Simulation summary

Calculations on the etch step NF3(g) → F (on 3 Pd) + NF2 (on 1 Pd) (NF3 breaking its N-F bond) on bare Pd(111) surface (1.05 nm² surface cell) with r2SCAN+rVV10 (remark: r2SCAN+rVV10's magnetism here may be an artefact) yield an atomic charge of the reacting Pd atom at the transition state from Bader analysis of 0.07 e, an atomic charge of the reacting N atom at the transition state from Bader analysis of 0.68 e and an atomic charge of the reacting F atom at the transition state from Bader analysis of -0.38 e.
Calculations on an isolated 0.8 nm thick (0001) slab of hexagonal molybdenum monophosphide in P-6m2 (5-layer slab, Mo-terminated on both sides) with PBEsol on rescaled r2SCAN geometries (remark: functionals differ widely on its moments) yield a N(E_F) of 1.24 states/(eV atom).